DFT results

DFT (r2SCAN) run on trigonal MnSrTeO₆ [No. 149], (112̄2) slab finished: surface energy per unit area = 1.09 J m-2
r2SCAN+rVV10 run on Na8Cd [I4/mmm], (100) surface finished: surface energy per unit area = 0.31 J m-2
DFT (r2SCAN) run on orthorhombic Pt₃La₂Ge [No. 25], (101) slab finished: surface energy per unit area = 1.12 J m-2
DFT (r2SCAN) run on orthorhombic barium chloride [No. 62], (111) slab finished: surface energy per unit area = 0.31 J m-2
r2SCAN+rVV10 run on CaBi2 [Cmcm], (131) surface finished: surface energy per unit area = 0.60 J m-2
r2SCAN+rVV10 run on tetragonal Al₅Ni₂Nb [No. 139], (101) slab, nonmagnetic calculation finished: surface energy per unit area = 2.00 J m-2
DFT (r2SCAN) run on triclinic Pd₂BiO₄ [No. 2], (101̄) slab finished: surface energy per unit area = 1.10 J m-2
r2SCAN+rVV10 run on orthorhombic Bi₂RhSr [No. 63], (010) slab finished: surface energy per unit area = 0.64 J m-2
r2SCAN+rVV10 run on SnSiO3 [P2/c], (11-1) surface finished: surface energy per unit area = 0.79 J m-2
r2SCAN+rVV10 run on trigonal Fe₄TaHf [No. 164], (101̄0) slab finished: surface energy per unit area = 2.99 J m-2
DFT (r2SCAN) run on tetragonal HgBeGe₂As₄ [No. 82], (103) slab finished: surface energy per unit area = 0.66 J m-2
DFT (r2SCAN) run on pyrophanite (manganese titanate), (011̄2) slab finished: surface energy per unit area = 1.17 J m-2
DFT (r2SCAN) run on LaIrPO [P4/nmm], (001) surface finished: surface energy per unit area = 1.12 J m-2
DFT (r2SCAN) run on monoclinic CuNi₆Zr₂ [No. 12], (110) slab, nonmagnetic calculation finished: surface energy per unit area = 2.33 J m-2
DFT (r2SCAN) run on tetragonal Ni₈Fe [No. 139], (411) slab finished: surface energy per unit area = 2.50 J m-2
DFT (r2SCAN) run on tetragonal ZnMg₃Sc₄ [No. 123], (110) slab finished: surface energy per unit area = 1.21 J m-2
r2SCAN+rVV10 run on orthorhombic TlDy₃S [No. 62], (203) slab finished: surface energy per unit area = 1.29 J m-2
r2SCAN+rVV10 run on monoclinic ScTl₃Se₃ [No. 11], (201) slab finished: surface energy per unit area = 0.27 J m-2
DFT (r2SCAN) run on wurtzite-derived beryllium silicon nitride, (100) slab finished: surface energy per unit area = 2.62 J m-2
DFT (r2SCAN) run on Sr2VCl6 [P21/c], (10-4) surface finished: surface energy per unit area = 0.34 J m-2
DFT (r2SCAN) run on orthorhombic In₂BaSb₄ [No. 62], (001) slab finished: surface energy per unit area = 0.32 J m-2
DFT (r2SCAN) run on monoclinic Cr₂Hf₂C₃ [No. 12], (201) slab finished: surface energy per unit area = 2.11 J m-2
DFT (r2SCAN) run on orthorhombic TcSc [No. 51], (111) slab finished: surface energy per unit area = 1.03 J m-2
DFT (r2SCAN) run on Zn3Ti2O7 [Cmc21], (001) surface, another cut (remark: may be polar) finished: surface energy per unit area = 2.31 J m-2
r2SCAN+rVV10 run on orthorhombic GeBrF₃ [No. 36], (021) slab finished: surface energy per unit area = 0.11 J m-2
DFT (r2SCAN) run on tetragonal Zr₅Si₂Bi [No. 140], (001) slab finished: surface energy per unit area = 1.31 J m-2
DFT (r2SCAN) run on Ta3S2 [Aem2], (010) surface finished: surface energy per unit area = 0.22 J m-2
DFT (r2SCAN) run on orthorhombic W₂TiGe₆ [No. 21], (001) slab finished: surface energy per unit area = 1.45 J m-2
DFT (r2SCAN) run on Ti2CoAl8 [P4/mmm], (113) surface, no spin finished: surface energy per unit area = 1.41 J m-2
DFT (r2SCAN) run on AlTi₂C MAX phase [No. 194], (202̄1) slab finished: surface energy per unit area = 2.19 J m-2
DFT (r2SCAN) run on cubic W₂Sc [No. 227], (211) slab finished: surface energy per unit area = 2.65 J m-2
DFT (r2SCAN) run on CdGeN2 [Pna21], (010) surface finished: surface energy per unit area = 1.62 J m-2